Calculated properties

Calculations on Cd2 K1 O10 P3 in P2_1/m with r2SCAN shifted to the HSE06 gap yield a direct optical absorption onset E_onset at 1 μm⁻¹ of 6.36 eV, a calculated onset energy in excess of the band gap Eg of 0.89 eV, a direct optical absorption onset E_onset at 10 μm⁻¹ of 7.23 eV, a linear absorption coefficient (direct transitions, 589 nm) of 0.00 per μm and a theoretical maximum power conversion efficiency of a 0.5 μm thick solar cell from direct absorption of 0.0 %.
Calculations on Ca9 F14 O2 in P-3 with r2SCAN shifted to the HSE06 gap yield a direct optical absorption onset E_onset at 1 μm⁻¹ of 6.35 eV, a calculated onset energy in excess of the band gap Eg of 0.16 eV, a direct optical absorption onset E_onset at 10 μm⁻¹ of 7.59 eV, a linear absorption coefficient (direct transitions, 589 nm) of 0.00 per μm and a theoretical maximum power conversion efficiency of a 0.5 μm thick solar cell from direct absorption of 0.0 %.
Calculations on Rb2 S7 Sb4 in P-1 with r2SCAN+rVV10 shifted to the HSE06 gap yield a direct optical absorption onset E_onset at 1 μm⁻¹ of 2.84 eV, a calculated onset energy in excess of the band gap Eg of 0.09 eV, a direct optical absorption onset E_onset at 10 μm⁻¹ of 3.07 eV, a linear absorption coefficient (direct transitions, 589 nm) of 0.00 per μm and a theoretical maximum power conversion efficiency of a 0.5 μm thick solar cell from direct absorption of 6.5 %.
With r2SCAN shifted to the HSE06 gap, we obtain for Ca1 H4 Li2 in I4_1/amd a direct optical absorption onset E_onset at 1 μm⁻¹ of 3.48 eV, a calculated onset energy in excess of the band gap Eg of 0.32 eV, a direct optical absorption onset E_onset at 10 μm⁻¹ of 3.91 eV, a linear absorption coefficient (direct transitions, 589 nm) of 0.00 per μm and a theoretical maximum power conversion efficiency of a 0.5 μm thick solar cell from direct absorption of 1.2 %.
Calculations on La3 O8 Re1 in Cmcm with r2SCAN shifted to the HSE06 gap yield a direct optical absorption onset E_onset at 1 μm⁻¹ of 3.27 eV, a calculated onset energy in excess of the band gap Eg of 0.05 eV, a direct optical absorption onset E_onset at 10 μm⁻¹ of 3.58 eV, a linear absorption coefficient (direct transitions, 589 nm) of 0.00 per μm and a theoretical maximum power conversion efficiency of a 0.5 μm thick solar cell from direct absorption of 2.3 %.
With r2SCAN+rVV10 shifted to the HSE06 gap, we obtain for Cl6 Cs1 Mg1 Y1 in P312 a direct optical absorption onset E_onset at 1 μm⁻¹ of 6.74 eV, a calculated onset energy in excess of the band gap Eg of 0.05 eV, a direct optical absorption onset E_onset at 10 μm⁻¹ of 6.82 eV, a linear absorption coefficient (direct transitions, 589 nm) of 0.00 per μm and a theoretical maximum power conversion efficiency of a 0.5 μm thick solar cell from direct absorption of 0.0 %.
Calculations on Ag2 Cl6 In1 Na1 in R3 with r2SCAN+rVV10 shifted to the HSE06 gap yield a direct optical absorption onset E_onset at 1 μm⁻¹ of 4.11 eV, a calculated onset energy in excess of the band gap Eg of 0.64 eV, a direct optical absorption onset E_onset at 10 μm⁻¹ of 4.83 eV, a linear absorption coefficient (direct transitions, 589 nm) of 0.00 per μm and a theoretical maximum power conversion efficiency of a 0.5 μm thick solar cell from direct absorption of 0.1 %.
Calculations on Ho2 Pm1 Rb3 Se6 in C2/m with r2SCAN+rVV10 shifted to the HSE06 gap (remark: 4f levels left out) yield a direct optical absorption onset E_onset at 1 μm⁻¹ of 3.43 eV, a calculated onset energy in excess of the band gap Eg of 0.74 eV, a direct optical absorption onset E_onset at 10 μm⁻¹ of 3.52 eV, a linear absorption coefficient (direct transitions, 589 nm) of 0.00 per μm and a theoretical maximum power conversion efficiency of a 0.5 μm thick solar cell from direct absorption of 1.3 %.
Calculations on Cu1 O8 P3 in C2/m with r2SCAN shifted to the HSE06 gap yield a direct optical absorption onset E_onset at 1 μm⁻¹ of 4.73 eV, a calculated onset energy in excess of the band gap Eg of 0.59 eV, a direct optical absorption onset E_onset at 10 μm⁻¹ of 6.27 eV, a linear absorption coefficient (direct transitions, 589 nm) of 0.00 per μm and a theoretical maximum power conversion efficiency of a 0.5 μm thick solar cell from direct absorption of 0.0 %.
Calculations on Ag1 F6 In1 K2 in R-3 with r2SCAN shifted to the HSE06 gap yield a direct optical absorption onset E_onset at 1 μm⁻¹ of 4.70 eV, a calculated onset energy in excess of the band gap Eg of 0.74 eV, a direct optical absorption onset E_onset at 10 μm⁻¹ of 7.15 eV, a linear absorption coefficient (direct transitions, 589 nm) of 0.00 per μm and a theoretical maximum power conversion efficiency of a 0.5 μm thick solar cell from direct absorption of 0.0 %.
Calculations on C14H10BrN3 in Cc with r2SCAN+rVV10 shifted to the HSE06 gap yield a direct optical absorption onset E_onset at 1 μm⁻¹ of 3.00 eV, a calculated onset energy in excess of the band gap Eg of 0.19 eV, a direct optical absorption onset E_onset at 10 μm⁻¹ of 3.01 eV, a linear absorption coefficient (direct transitions, 589 nm) of 0.00 per μm and a theoretical maximum power conversion efficiency of a 0.5 μm thick solar cell from direct absorption of 3.7 %.
With r2SCAN+rVV10 shifted to the HSE06 gap, we obtain for Be2 Cl8 Na1 Tl3 in P-3m1 a direct optical absorption onset E_onset at 1 μm⁻¹ of 5.29 eV, a calculated onset energy in excess of the band gap Eg of 0.00 eV, a direct optical absorption onset E_onset at 10 μm⁻¹ of 5.56 eV, a linear absorption coefficient (direct transitions, 589 nm) of 0.00 per μm and a theoretical maximum power conversion efficiency of a 0.5 μm thick solar cell from direct absorption of 0.0 %.
With r2SCAN shifted to the HSE06 gap, we obtain for Y3InO6 in Cmc21 a direct optical absorption onset E_onset at 1 μm⁻¹ of 4.19 eV, a calculated onset energy in excess of the band gap Eg of 0.14 eV, a direct optical absorption onset E_onset at 10 μm⁻¹ of 4.76 eV, a linear absorption coefficient (direct transitions, 589 nm) of 0.00 per μm and a theoretical maximum power conversion efficiency of a 0.5 μm thick solar cell from direct absorption of 0.0 %.
With r2SCAN+U shifted to the HSE06 gap, we obtain for Fe1 La1 O4 Sr1 in I4mm a direct optical absorption onset E_onset at 1 μm⁻¹ of 3.77 eV, a calculated onset energy in excess of the band gap Eg of 0.17 eV, a direct optical absorption onset E_onset at 10 μm⁻¹ of 4.53 eV, a linear absorption coefficient (direct transitions, 589 nm) of 0.00 per μm and a theoretical maximum power conversion efficiency of a 0.5 μm thick solar cell from direct absorption of 0.5 %.
With r2SCAN shifted to the HSE06 gap, we obtain for As1 O5 Rb1 Sn1 in Pna2_1 a direct optical absorption onset E_onset at 1 μm⁻¹ of 4.84 eV, a calculated onset energy in excess of the band gap Eg of 0.63 eV, a direct optical absorption onset E_onset at 10 μm⁻¹ of 5.79 eV, a linear absorption coefficient (direct transitions, 589 nm) of 0.00 per μm and a theoretical maximum power conversion efficiency of a 0.5 μm thick solar cell from direct absorption of 0.0 %.
With r2SCAN+rVV10 shifted to the HSE06 gap, we obtain for C24H26N4Ni2O16 in P-1 a direct optical absorption onset E_onset at 1 μm⁻¹ of 3.59 eV, a calculated onset energy in excess of the band gap Eg of 0.03 eV, a direct optical absorption onset E_onset at 10 μm⁻¹ of 3.86 eV, a linear absorption coefficient (direct transitions, 589 nm) of 0.00 per μm and a theoretical maximum power conversion efficiency of a 0.5 μm thick solar cell from direct absorption of 0.7 %.